DFT results

* 1L-phosphorene contacted by Pd(100): r2SCAN+rVV10 with HSE06 band edges (remark: the sheet didn't stay whole; this method failed a lab check: a barrier's change between two contacts, against spectra) ΦBn 0.490 eV, ΦBp 1.03 eV
* bcc Mo(100)/cubic Fe(100) interface: r2SCAN+rVV10 ideal work of separation 4.08 J m-2, minimum atom–atom distance between film and substrate 2.37 angstrom, contact potential difference V_CPD 0.0235 eV
* Ba1 O8 Si2 U1 [Cmcm, orthorhombic], (010) face: r2SCAN ionisation energy 6.25 eV
* tetragonal CrO2(100)/orthorhombic BaTiO3(100) interface: r2SCAN+rVV10 (remark: this method failed a lab check: work of separation) ideal work of separation 1.40 J m-2